Computed values

When BaAu2O2 (I4_1/amd) is calculated with DFT-r2SCAN, the average O 1s screening shift is 0.72 eV.